1. Sr12Co10O27 [P1, no. 1]: r2SCAN (remark: with most of the surface rearranged) flatness of the crystal's equilibrium form 1.07, Wulff area fraction of the main facet family 17 %, average surface energy of the equilibrium crystal shape 0.88 J m-2, formation energy ΔE_f for a 5 nm crystallite -2.111 eV atom⁻¹
2. Zn4Se3S [R3m, no. 160]: r2SCAN+rVV10 flatness of the crystal's equilibrium form 1, average surface energy of the equilibrium crystal shape 0.56 J m-2, sphericity of the Wulff shape 0.905
3. rhombohedral BaTiO3: r2SCAN flatness of the crystal's equilibrium form 1
4. Mg4HgS5 [R3m, no. 160]: r2SCAN flatness of the crystal's equilibrium form 1, average surface energy of the equilibrium crystal shape 0.57 J m-2, sphericity of the Wulff shape 0.90
5. Sr2Al2SiO7 [P21]: r2SCAN flatness of the crystal's equilibrium form 1.15, average surface energy of the equilibrium crystal shape 1.37 J m-2
6. CaTi2SnO6 [Amm2]: r2SCAN flatness of the crystal's equilibrium form 1.03, average surface energy of the equilibrium crystal shape 1.05 J m-2
7. TlCu2O2 [Imma, no. 74]: r2SCAN flatness of the crystal's equilibrium form 1.1, average surface energy of the equilibrium crystal shape 0.618 J m-2
8. Li3GaGeO5 [Pna2_1, no. 33]: r2SCAN flatness of the crystal's equilibrium form 1.02, Wulff area fraction of the main facet family 27 %, average surface energy of the equilibrium crystal shape 1.192 J m-2
9. CdBeTe2 [Pna2_1, no. 33]: r2SCAN+rVV10 flatness of the crystal's equilibrium form 1.02, average surface energy of the equilibrium crystal shape 0.464 J m-2, formation energy ΔE_f for a 5 nm crystallite -0.366 eV atom⁻¹
10. TiAs4O12 [Pbcn, no. 60]: r2SCAN flatness of the crystal's equilibrium form 1.11, Wulff area fraction of the main facet family 38 %, sphericity of the Wulff shape 0.91
11. Ac6OsO12 [R-3, no. 148]: r2SCAN flatness of the crystal's equilibrium form 1, Wulff area fraction of the main facet family 59 %
12. Cd2ZnSe3 [Imm2, no. 44]: r2SCAN+rVV10 flatness of the crystal's equilibrium form 1.01
13. BaZnF4 [Cmc21]: r2SCAN flatness of the crystal's equilibrium form 1.432, average surface energy of the equilibrium crystal shape 0.51 J m-2
14. Sr2YNiPO3 [P4/nmm]: r2SCAN flatness of the crystal's equilibrium form 1, area fraction of {001} facets in the Wulff shape 1.6 %
15. ZnGaAsS [R3m, no. 160]: r2SCAN+rVV10 flatness of the crystal's equilibrium form 1, sphericity of the Wulff shape 0.907
16. MnNi6As [P4/mmm, no. 123]: r2SCAN flatness of the crystal's equilibrium form 1.18, degree of elongation of the equilibrium particle shape 1, sphericity of the Wulff shape 0.93, formation energy ΔE_f for a 5 nm crystallite -0.006 eV atom⁻¹
17. layered perovskite Ca3Ti2O7: r2SCAN flatness of the crystal's equilibrium form 1.03, Wulff area fraction of the main facet family 29 %, average surface energy of the equilibrium crystal shape 1.09 J m-2
18. Mg4Te3S [Pmm2]: r2SCAN+rVV10 flatness of the crystal's equilibrium form 1.01
19. Hg4CdTe5 [P3m1, no. 156]: r2SCAN+rVV10 flatness of the crystal's equilibrium form 1, Wulff area fraction of the main facet family 44 %, average surface energy of the equilibrium crystal shape 0.314 J m-2
20. Cs6CaTe4 [P6_3mc, no. 186]: r2SCAN+rVV10 flatness of the crystal's equilibrium form 1, average surface energy of the equilibrium crystal shape 0.25 J m-2, formation energy ΔE_f for a 5 nm crystallite -1.280 eV atom⁻¹
21. K2GeOS2 [Cmc2_1, no. 36]: r2SCAN flatness of the crystal's equilibrium form 1.539, Wulff area fraction of the main facet family 41 %, average surface energy of the equilibrium crystal shape 0.20 J m-2, formation energy ΔE_f for a 5 nm crystallite -1.316 eV atom⁻¹
22. ZnHfN2 [P3m1, no. 156]: r2SCAN flatness of the crystal's equilibrium form 1.03
23. GaAlAsP [R3m, no. 160]: r2SCAN+rVV10 flatness of the crystal's equilibrium form 1, average surface energy of the equilibrium crystal shape 1.01 J m-2
24. wurtzite-derived CdGeN2: r2SCAN flatness of the crystal's equilibrium form 1.13, average surface energy of the equilibrium crystal shape 1.677 J m-2
25. rhombohedral alite (Ca3SiO5): r2SCAN+rVV10 (remark: with most of the surface rearranged) flatness of the crystal's equilibrium form 1.017
26. Mg3WN4 [Pmn21]: r2SCAN+rVV10 flatness of the crystal's equilibrium form 1.161, average surface energy of the equilibrium crystal shape 1.62 J m-2
27. RbNaTe5 [Cm]: r2SCAN+rVV10 flatness of the crystal's equilibrium form 1.06
28. NaGaO2 [Pna2_1, no. 33]: r2SCAN flatness of the crystal's equilibrium form 1.04, average surface energy of the equilibrium crystal shape 1.261 J m-2
29. MnAu3(BrO3)6 [P-1]: r2SCAN (remark: with most of the surface rearranged) flatness of the crystal's equilibrium form 1.93, Wulff area fraction of the main facet family 34 %, formation energy ΔE_f for a 5 nm crystallite 0.114 eV atom⁻¹
30. NiAsO3 [P1, no. 1]: r2SCAN+U (remark: with most of the surface rearranged) flatness of the crystal's equilibrium form 1.21
31. Ag2HgGeTe2Se2 [C2, no. 5]: r2SCAN+rVV10 flatness of the crystal's equilibrium form 1.17, average surface energy of the equilibrium crystal shape 0.378 J m-2
32. Hf3SnO8 [P2, no. 3]: r2SCAN+rVV10 flatness of the crystal's equilibrium form 1.106, Wulff area fraction of the main facet family 32 %, sphericity of the Wulff shape 0.93